DFT results

Pb2BaN2 (P-3m1, #164) was studied in HSE, where its computed band gap equals 1.02 eV. Within WC, ordered Ga0.75Al0.25P0.75Sb0.25 (Amm2, #38) (on the lattice of Ga3AlAs3Sb) is found to have a computed band gap of 0.20 eV.